Calculated properties

Calculations on GeSb2Te4 [R3m] with r²SCAN+rVV10 yield an electron occupation of the 5s subshell per tellurium atom of 1.8, a centre of gravity of the occupied Te 5s states with respect to the top of the valence band of -11.58 eV, an electron occupation of the 5p subshell per tellurium atom of 4.2 and a centre of gravity of the occupied Te 5p states with respect to the top of the valence band of -3.11 eV.
With DFT (r2SCAN), we obtain for ordered Ta1.5Nb1.5Ir [Pmm2] an electron occupation of the 5d subshell per tantalum atom of 4.0, an occupied Ta 5d band center relative to the Fermi level of -2.56 eV, an electron occupation of the 4d subshell per niobium atom of 4.2, an occupied Nb 4d band center relative to the Fermi level of -2.54 eV, an electron occupation of the 5d subshell per iridium atom of 7.8 and an occupied Ir 5d band center relative to the Fermi level of -3.68 eV.
With DFT (r2SCAN), we obtain for ErBi2O4I [P4/mmm] an electron occupation of the 2p subshell per oxygen atom of 5.0, a centre of gravity of the occupied O 2p states with respect to the top of the valence band of -2.83 eV, an electron occupation of the 5p subshell per iodine atom of 5.5 and a centre of gravity of the occupied I 5p states with respect to the top of the valence band of -1.55 eV.
Calculations on NaTl2WF6 [C2/m] with r²SCAN+U yield an electron occupation of the 6s subshell per thallium atom of 1.9, a centre of gravity of the occupied Tl 6s states with respect to the top of the valence band of -4.19 eV, an electron occupation of the 6p subshell per thallium atom of 0.4, a centre of gravity of the occupied Tl 6p states with respect to the top of the valence band of -5.23 eV, an electron occupation of the 5d subshell per tungsten atom of 3.8 and a centre of gravity of the occupied W 5d states with respect to the top of the valence band of -2.50 eV.
With DFT (r2SCAN), we obtain for Ba2ScTaS6 [P2_1/c] an electron occupation of the 5p subshell per barium atom of 6.0, a centre of gravity of the occupied Ba 5p states with respect to the top of the valence band of -11.98 eV, an electron occupation of the 3d subshell per scandium atom of 1.7, an electron occupation of the 5d subshell per tantalum atom of 3.5, an electron occupation of the 3p subshell per sulfur atom of 4.9 and a centre of gravity of the occupied S 3p states with respect to the top of the valence band of -2.03 eV.
With DFT (r2SCAN), we obtain for Cu3Au3Ga2 [R32] an electron occupation of the 3d subshell per copper atom of 9.8, an occupied Cu 3d band center relative to the Fermi level of -2.72 eV, an electron occupation of the 5d subshell per gold atom of 9.6, an occupied Au 5d band center relative to the Fermi level of -5.06 eV, an electron occupation of the 4s subshell per gallium atom of 1.4 and an occupied Ga 4s band center relative to the Fermi level of -6.66 eV.
With r²SCAN+rVV10, we obtain for TlInThCl6 [P-31c] an electron occupation of the 6d subshell per thorium atom of 2.0, an electron occupation of the 5f subshell per thorium atom of 0.6, a centre of gravity of the occupied Th 5f states with respect to the top of the valence band of -2.08 eV, an electron occupation of the 3p subshell per chlorine atom of 5.4 and a centre of gravity of the occupied Cl 3p states with respect to the top of the valence band of -2.40 eV.
With DFT (r2SCAN), we obtain for SrEuCl2F2 [P4mm] an electron occupation of the 5d subshell per europium atom of 0.8, a centre of gravity of the occupied Eu 5d states with respect to the top of the valence band of -6.90 eV, an electron occupation of the 4f subshell per europium atom of 7.0, a centre of gravity of the occupied Eu 4f states with respect to the top of the valence band of -0.10 eV, an electron occupation of the 3p subshell per chlorine atom of 5.6 and a centre of gravity of the occupied Cl 3p states with respect to the top of the valence band of -5.76 eV.
Calculations on Tl2Ta2O7 [Fd-3m] with DFT (r2SCAN) yield an electron occupation of the 2p subshell per oxygen atom of 4.9 and an occupied O 2p band center relative to the Fermi level of -4.50 eV.
Calculations on KMn6(P3O10)(P2O7)2 [P2_1/m] with r²SCAN+U yield an electron occupation of the 3p subshell per potassium atom of 6.0, a centre of gravity of the occupied K 3p states with respect to the top of the valence band of -12.46 eV, an electron occupation of the 3d subshell per manganese atom of 5.2, a centre of gravity of the occupied Mn 3d states with respect to the top of the valence band of -2.02 eV, an electron occupation of the 3p subshell per phosphorus atom of 1.1 and a centre of gravity of the occupied P 3p states with respect to the top of the valence band of -6.55 eV.
Calculations on AlAmTeO6 [P-31c] with DFT (r2SCAN) yield an electron occupation of the 5s subshell per tellurium atom of 0.7, a centre of gravity of the occupied Te 5s states with respect to the top of the valence band of -10.96 eV, an electron occupation of the 5p subshell per tellurium atom of 1.3, a centre of gravity of the occupied Te 5p states with respect to the top of the valence band of -7.09 eV, an electron occupation of the 2p subshell per oxygen atom of 5.0 and a centre of gravity of the occupied O 2p states with respect to the top of the valence band of -4.24 eV.
With DFT (r2SCAN), we obtain for Na2BiIO6 [P21/c] an electron occupation of the 6s subshell per bismuth atom of 1.8, a centre of gravity of the occupied Bi 6s states with respect to the top of the valence band of -7.92 eV, an electron occupation of the 6p subshell per bismuth atom of 1.2, a centre of gravity of the occupied Bi 6p states with respect to the top of the valence band of -4.48 eV, an electron occupation of the 5p subshell per iodine atom of 1.4 and a centre of gravity of the occupied I 5p states with respect to the top of the valence band of -6.37 eV.
With DFT (r2SCAN), we obtain for CaLa2PtAl3Ge2 [Amm2] an electron occupation of the 3p subshell per aluminum atom of 2.1, an occupied Al 3p band center relative to the Fermi level of -3.35 eV, an electron occupation of the 4s subshell per germanium atom of 1.4, an occupied Ge 4s band center relative to the Fermi level of -8.60 eV, an electron occupation of the 4p subshell per germanium atom of 3.0 and an occupied Ge 4p band center relative to the Fermi level of -2.44 eV.
Calculations on La6IrSb2 [P-62m] with r²SCAN+rVV10 yield an electron occupation of the 5d subshell per lanthanum atom of 2.2, an occupied La 5d band center relative to the Fermi level of -1.74 eV, an electron occupation of the 4f subshell per lanthanum atom of 0.2, an occupied La 4f band center relative to the Fermi level of -1.51 eV, an electron occupation of the 5d subshell per iridium atom of 7.9 and an occupied Ir 5d band center relative to the Fermi level of -2.65 eV.
Calculations on Rb4CeDy3S8 [R-3m] with r²SCAN+rVV10 yield an electron occupation of the 4p subshell per rubidium atom of 6.0, a centre of gravity of the occupied Rb 4p states with respect to the top of the valence band of -12.05 eV, an electron occupation of the 5d subshell per cerium atom of 1.8, an electron occupation of the 4f subshell per cerium atom of 1.2, a centre of gravity of the occupied Ce 4f states with respect to the top of the valence band of -0.32 eV and an electron occupation of the 5d subshell per dysprosium atom of 1.8.
Calculations on Cu2CdSiSe3S [Cm] with DFT (r2SCAN) yield an electron occupation of the 3d subshell per copper atom of 9.8, a centre of gravity of the occupied Cu 3d states with respect to the top of the valence band of -1.71 eV, an electron occupation of the 4d subshell per cadmium atom of 10, a centre of gravity of the occupied Cd 4d states with respect to the top of the valence band of -9.01 eV, an electron occupation of the 3p subshell per silicon atom of 2.2 and an electron occupation of the 4p subshell per selenium atom of 4.8.
Calculations on Tl4Cd3F10 [I4/mmm] with DFT (r2SCAN) yield an electron occupation of the 6s subshell per thallium atom of 1.9, a centre of gravity of the occupied Tl 6s states with respect to the top of the valence band of -2.18 eV, an electron occupation of the 6p subshell per thallium atom of 0.4, a centre of gravity of the occupied Tl 6p states with respect to the top of the valence band of -2.57 eV, an electron occupation of the 4d subshell per cadmium atom of 9.9 and a centre of gravity of the occupied Cd 4d states with respect to the top of the valence band of -5.34 eV.
Calculations on Tb2RhSi3 [P6_3/mmc] with DFT (r2SCAN) yield an electron occupation of the 5d subshell per terbium atom of 2.2, an occupied Tb 5d band center relative to the Fermi level of -2.71 eV, an electron occupation of the 4d subshell per rhodium atom of 8.4, an occupied Rh 4d band center relative to the Fermi level of -2.77 eV, an electron occupation of the 3p subshell per silicon atom of 2.9 and an occupied Si 3p band center relative to the Fermi level of -3.47 eV.
With DFT (r2SCAN), we obtain for CaFeTa2N4 [Cmcm] an electron occupation of the 3d subshell per iron atom of 6.5, an occupied Fe 3d band center relative to the Fermi level of -3.10 eV, an electron occupation of the 5d subshell per tantalum atom of 3.1, an occupied Ta 5d band center relative to the Fermi level of -4.87 eV, an electron occupation of the 2p subshell per nitrogen atom of 4.3 and an occupied N 2p band center relative to the Fermi level of -5.17 eV.
With DFT (r2SCAN), we obtain for HfMn2Ga4 [I4/mmm] an electron occupation of the 5d subshell per hafnium atom of 3.2, an occupied Hf 5d band center relative to the Fermi level of -2.33 eV, an electron occupation of the 3d subshell per manganese atom of 5.7, an occupied Mn 3d band center relative to the Fermi level of -2.45 eV, an electron occupation of the 4s subshell per gallium atom of 1.0 and an occupied Ga 4s band center relative to the Fermi level of -7.34 eV.
Calculations on SrCo2(AsO4)2 [P-1] with r²SCAN+U yield an electron occupation of the 3d subshell per cobalt atom of 7.2, a centre of gravity of the occupied Co 3d states with respect to the top of the valence band of -2.48 eV, an electron occupation of the 4s subshell per arsenic atom of 0.5, a centre of gravity of the occupied As 4s states with respect to the top of the valence band of -9.01 eV, an electron occupation of the 4p subshell per arsenic atom of 1.2 and a centre of gravity of the occupied As 4p states with respect to the top of the valence band of -5.38 eV.
With r²SCAN+rVV10, we obtain for Ac2OTe2 [Ibam] an electron occupation of the 5s subshell per tellurium atom of 1.6, a centre of gravity of the occupied Te 5s states with respect to the top of the valence band of -10.00 eV, an electron occupation of the 5p subshell per tellurium atom of 4.4 and a centre of gravity of the occupied Te 5p states with respect to the top of the valence band of -1.55 eV.
With DFT (r2SCAN), we obtain for Cs2Pd3ScF12 [R-3m] an electron occupation of the 5p subshell per cesium atom of 6.0, an occupied Cs 5p band center relative to the Fermi level of -7.40 eV, an electron occupation of the 4d subshell per palladium atom of 8.1, an occupied Pd 4d band center relative to the Fermi level of -2.67 eV, an electron occupation of the 3d subshell per scandium atom of 1.0 and an occupied Sc 3d band center relative to the Fermi level of -4.99 eV.
Calculations on Mg2ZnWO6 [R3] with DFT (r2SCAN) yield an electron occupation of the 3d subshell per zinc atom of 9.9, a centre of gravity of the occupied Zn 3d states with respect to the top of the valence band of -4.35 eV, an electron occupation of the 5d subshell per tungsten atom of 3.0, a centre of gravity of the occupied W 5d states with respect to the top of the valence band of -4.64 eV, an electron occupation of the 2p subshell per oxygen atom of 5.1 and a centre of gravity of the occupied O 2p states with respect to the top of the valence band of -2.58 eV.